Computed values

## hydroxylated (001) face of monoclinic-phase HfO2 bearing 7.6 bridging OH groups per square nanometer, O atom (bonded to H and C, and to Hf of the surface; donating an H bond to O) of intact adsorbed MeOH, coverage 0.95 per nm²
HSE06 ΔSCF on r2SCAN+rVV10 geometries results
remark: its lab check passed, but had no case like this
O 1s BE (vs. E_vac of the adsorbate-free surface, one-point calibration to experiment): 538.79 eV
oxygen 1s core-electron binding energy shift (ΔCEBE) from the same level in the substrate: 3.47 eV

## cubic Sc2O3, Mg-N pair (Mg_Sc–N_O), charge 0, on the Sc site with 6 O at 2.08 to 2.16 Å, atom: N with 1 O at 1.56 Å and 3 Sc at 2.04 to 2.24 Å, part of the defect
PBEsol ΔSCF on r2SCAN geometries results
remark: such values missed their lab check
N 1s binding energy minus that of nitrogen substituting for oxygen in charge state -1: 2.67 eV

## a-InGaZnO (In:Ga:Zn = 1:2:1), In atom (bonded to 6 O; 3.89 Å from the defect) at an O vacancy holding two H (charge 0; as two H on metals; the missing O was bonded to 2 Ga and 1 Zn; nearest metals Zn at 1.7 Å, Ga at 1.9 Å, Ga at 2.1 Å, Ga at 3.1 Å and Zn at 3.3 Å)
r2SCAN results
remark: such values missed their lab check, which had only other elements; a learned potential made the glass; the sign means little, as η is near 1
quadrupole coupling constant C_Q of ¹¹⁵In: 199 MHz
quadrupolar asymmetry parameter η_Q: 0.98

## silanol-terminated SiO2(101) in the α-cristobalite structure, α_OH = 4.9 OH/nm² (single silanols only), reaction O-ZnMe* + O3 → O-Zn(OOOMe)* (oxidant's insertion; following O-H* + ZnMe2 → O-ZnMe* + CH4; the grafted Zn is bonded to one O of the surface), 1.63 nm² cell
r2SCAN+rVV10 results
remark: not checked against measurements
energy of the product relative to the separated reactants: -2.77 eV

## amorphous In-Ga-Zn oxide (In:Ga:Zn = 5:1:3), O atom (bonded to 3 In and 1 Zn; 3.20 Å from the defect) at interstitial H (charge -1; as H on metal; nearest metals In at 2.0 Å, In at 2.0 Å, Zn at 2.6 Å, Zn at 3.0 Å and Ga at 3.2 Å)
r2SCAN results
remark: not checked against measurements; a learned potential made the glass; usually not the lowest form at this charge; without the cell's charged background, about 0.2 eV higher per unit of positive charge; with the core hole its sign may differ
O 1s binding energy shift without final-state effects, relative to the O average in the defect-free film: 0.40 eV
initial-state O 1s core-level binding energy shift relative to the same atom in the defect-free structure: -0.05 eV

## initially bare Cu(111), then modified (added N: 6.1 per nm²), recoil ejection of CuN from the surface, kick along the outward normal to the group CuN as a whole with ligands that it shared with its neighbours, which has 5 Cu-Cu, 1 Cu-N and 3 N-Cu bonds to the surface and whose Cu is outermost, 0.66 nm² cell at 0 K
r2SCAN results
mean Bader charge on the bonded Cu neighbors before the kick: 0.36 e
mean Bader charge on the bonded N neighbors before the kick: -1.06 e

## an extra N atom in amorphous W4N, mean over cells, without zero-point energy
r2SCAN results
remark: not checked against measurements; the glass itself settled at a site, which makes this unsure; the glass itself settled at a saddle, which makes this unsure; exchange with the host's own atoms wasn't searched, and may be easier; for H in metallic glasses such barriers are mostly above the measured ones; a learned potential made the glass
activation energy of the diffusion coefficient: 2.17 eV

## NH2/OH/NH-terminated a-Si2N2O (1.7, 3.4 and 3.4 groups/nm², respectively), etch step (*O)Si(OH)3 + H2O(g) → *OH + Si(OH)4(g) (H2O breaking the last Si-O back bond; once the site has reacted with 2 H2O), at the Si that starts bonded to O at 1.62, O at 1.62, O at 1.63 and O at 1.63 Å, whose 1.62 Å bond breaks, 1.18 nm² cell
HSE06-D3(BJ)//r2SCAN+rVV10 results
remark: its edge-sharing tetrahedra may be unusually reactive; one patch of a glass that a learned potential made; one site of one small amorphous model; the surface is metastable, as it has a lower form
calculated band gap E_g of the thin slab after reaction (surface states included, any gas-phase product removed): 5.29 eV
highest occupied eigenvalue of the reacted slab, referenced to the vacuum level, with no gas-phase products present: -6.74 eV
slab LUMO energy vs. vacuum after reaction, with any gas-phase product removed: -1.46 eV

## β-Si3N4(0001) surface bearing 6.0 OH and 6.0 NH per nm², with 1.3 HCl per nm² adsorbed, removal of one surface atom as NH3(g), 1.50 nm² cell
rev-vdW-DF2//r2SCAN+rVV10 results
remark: not checked against measurements; a rebuilt layer, which a real surface needn't reach; an upper bound; the starting surface has a lower form
E_rem, lowest value among the sites found, any ligands sourced from the surface: 3.42 eV

## Pt2 Si1 [I4/mmm], unsupported nanowire of diameter 0.45 nm with its axis along [100], made, 4 atoms per repeat, as Pt2Si2, 300 K, current along the wire
PBEsol on rescaled r2SCAN geometries results
remark: not checked against measurements
G_ball (ΔE_F = -0.2 eV): 2.16 G₀
G_ball (ΔE_F = -0.1 eV): 1.93 G₀
G_ball (ΔE_F = +0.1 eV): 1.97 G₀
G_ball (ΔE_F = +0.2 eV): 2.00 G₀

## a-InGaZnO (In:Ga:Zn = 5:1:6), In atom (neighbours O at 2.12, 2.12, 2.20, 2.23, 2.27 and 2.30 Å; nearest metal Zn at 2.83 Å), defect-free, quenched sample 5
r2SCAN ΔSCF results
remark: not checked against measurements; a learned potential made the glass
In 3d chemical shift in binding energy, referenced to the average of all In sites in the defect-free film: -0.15 eV

## amorphous ternary oxide containing gallium and zinc in a mole ratio of 1 to 5, O atom (bonded to 4 Zn; 3.69 Å from the defect) at an O vacancy with one H 2.6 Å away (charge -1; as H on metal; the missing O was bonded to 1 Ga and 2 Zn; the metals nearest to the vacant site are Zn at 1.4 Å, Zn at 1.5 Å, Zn at 1.8 Å, Ga at 2.5 Å and Zn at 2.9 Å)
LAK on r2SCAN geometries results
remark: such values missed their lab check; a learned potential made the glass; it may ionize in a larger cell; metals trap two of the electrons, and in HSE06 such forms are almost never as stable as charge +1
¹⁷O quadrupolar coupling constant C_Q: 2.14 MHz

## Ni(CH2CHCH2)(CH2CCH2) adsorbate on delta-Ni2Si(100) indexed with b < a < c, Ni termination, precovered with SiCl at 8.6 nm⁻², 1.05 nm² cell
RPBE//rev-vdW-DF2 results
remark: the same calculation in rev-vdW-DF2 missed its lab check on clean surfaces; the surface itself rearranges; the layer rearranges into a lower form than its reference; an adsorbed state may be short-lived; it binds differently on the clean surface
adsorption energy penalty vs. the clean surface (positive = weaker binding): 3.03 eV

## O2* → 2 O* on CH2CHCH2-precovered Ir(211) (1.8 CH2CHCH2/nm²), 1.09 nm² cell
RPBE//rev-vdW-DF2 results
remark: not checked against measurements
ΔE_r (each adsorbed species calculated separately): -2.38 eV

## gas-phase dissociative ionization e⁻ + Hf(MeCp)(NMe2)2 → Hf(MeCp)(NMe2) + NMe2⁺ (rearranged) + 2 e⁻
r2SCAN-D4//ωB97X-D3(BJ) results
remark: not checked against measurements; a ground state's spin is unsure
thermodynamic threshold energy at 0 K: 9.89 eV

## α-Al2O3 [R-3c], P interstitial (P_i), charge -1, no free-carrier scattering, 1e20 defects/cm³, averaged over directions
HSE06 (partly with r2SCAN force constants) + T-matrix and Boltzmann transport results
remark: the same calculation in r2SCAN missed its lab check on dopants that give free carriers; the defect's scattering is probably a little low
lattice thermal conductivity at 300 K with defect scattering from force-constant changes only (defect mass neglected): 23.7 W/mK

## Co1 Si1 [P213], B20 structure, in shear on (001) along [010], other stresses relaxed
r2SCAN results
remark: not checked against measurements
shear strain (engineering) at peak stress: 16.4 %

## gas-phase dissociation NbF5(PMe3) → NbF4(PMe3) + F
PBE0-D3(BJ)//ωB97X-D3(BJ) results
remark: not checked against measurements
bond dissociation energy D_0: 5.24 eV

## chd adsorbed on Ru(0001) precovered with 1.3 PhEt per nm², 1.59 nm² cell, PhEt: ethylbenzene, chd: 1,3-cyclohexadiene
rev-vdW-DF2 results
shortest C–Ru bond length between adsorbate and surface: 2.16 angstrom
shortest H–Ru bond length between adsorbate and surface: 1.93 angstrom
length of the longest C-C bond within the adsorbed species: 1.53 angstrom
r(C–H) within the adsorbate: 1.15 angstrom

## (111)-oriented TiN with one NH on every N site of the next growth layer, surface N atom (bonded to 3 Ti, and to Si of the adsorbate; 0.1 Å above the adsorbate-free surface's top heavy atom) beside the adsorbed product of the step N-H* + SiH2(NEt2)2 → N-SiH2(NEt2)* + HNEt2, coverage 1.08 per nm²
r2SCAN on r2SCAN+rVV10 geometries results
remark: an idealized termination; the product may have lower forms
ground-state Bader charge of N: -1.88 e
Bader charge on N in the core-hole state, including the charge of the hole: -1.54 e

## aqueous conversion of [Fe(C3H4N2)2(OH)(H2O)3]²⁺ (octahedral, sextet, ligand bound by 2 ring N, protonated at ring N ×2) to [Fe(C3H4N2)2(OH)(H2O)2]²⁺ (trigonal bipyramidal, sextet, ligand bound by 2 ring N, protonated at ring N ×2), balanced by liquid water; ligand, in any protonation state: imidazole
ωB97M-V/SMD//B3LYP-D4 with no outer waters results
remark: not checked against measurements
change in standard Gibbs free energy at 25 °C: 17.3 kJ/mol

## V_O–F pair near the amorphous SiO2/β-Ga2O3(-201) heterointerface, 1.0 Å into the β-Ga2O3 from interface 1
HSE06 results
remark: one site in one model; shallow levels aren't counted
stable charge state q for E_F at valence-band maximum of β-Ga2O3: 1 e
lowest-formation-energy charge state, E_F at CBM of β-Ga2O3: 0.00 e

## cubic Y2O3, Co interstitial (Co_i), in the lowest form on its migration path
PBEsol results
remark: the supercell may bias an open shell's anisotropy; not checked against measurements
lowest eigenvalue of the elastic dipole tensor in charge state +1, with the Fermi level at the VBM (positive for lattice expansion): 2.0 eV
median eigenvalue of P_ij for q = +1 and E_F = E_v (positive = lattice expansion): 2.0 eV
maximum principal elastic dipole, charge +1, E_F − E_VBM = 0 (positive for expansion): 7.1 eV

## all-amorphous Al2O3-on-InGaZnO4 stack, O atom (bonded to 1 Ga at 1.84 Å, 1 Zn at 2.04 Å and 1 In at 2.16 Å; 2.7 Å from the defect's centre; 1.7 Å into the amorphous InGaZnO4 from the interface) at an O vacancy (charge 0; 3.9 Å into the amorphous InGaZnO4 from the interface) in a stack
r2SCAN ΔSCF on HSE06 geometries results
remark: atoms' shifts narrowly missed their lab check; one small model of the interface; includes a wider rearrangement of the stack
O 1s binding energy shift relative to the average inside the defect-free amorphous InGaZnO4: 0.03 eV